First-principles data

pyroxene-type BiGaO3(0 1 0) surface by band alignment (HSE06, as a correction to r2SCAN+rVV10) (remark: about 1.9 eV more on a face of like energy) → VBM offset below the O₂/H₂O redox level at pH 7 (HSE06) 0.07 eV
hexagonal Ac-Au-Zn compound AcAu4Zn6 (P-6m2) by r2SCAN meta-GGA → net magnetic moment μ 0.00 μB/atom
hexagonal Ta2BS(0001) surface (P63/mmc) by RPBE → RPBE molecular adsorption energy of N2 -0.18 eV
triclinic La-Pb compound La2Pb3 (P-1) by r2SCAN meta-GGA → mean atomic volume 31.9 Å^3/atom
Co2Al5 (P63/mmc) by revTPSS → net magnetic moment μ 0.00 μB/atom
orthorhombic Ag2GeSeS2 (Cmc21) by r2SCANh → calculated energy band gap 1.47 eV
rock-salt ZrC (Fm-3m), (100) surface by r2SCAN meta-GGA → r2SCAN-calculated energy of nondissociative adsorption of H2O -0.67 eV
SmRh3C (Pm-3m), (111) surface by r2SCAN meta-GGA → surface energy σ 1.74 J m-2